CaI₆Zr in No. 15 / r2SCAN+rVV10 / mean Bader charge (Ca): 1.51 e / mean Bader charge (Zr): 2.05 e / mean Bader charge (I): -0.59 e
Ni₃PtZn₄ in No. 47 / DFT-r2SCAN / mean Bader charge (Ni): -0.17 e / mean Bader charge (Pt): -0.91 e / mean Bader charge (Zn): 0.35 e
Cu2NiS4 in Imma / DFT-r2SCAN / mean Bader charge (Cu): 0.68 e / mean Bader charge (Ni): 0.77 e / mean Bader charge (S): -0.53 e
cubic O₃Sm₂ / DFT-r2SCAN / mean Bader charge (Sm): 2.16 e / mean Bader charge (O): -1.44 e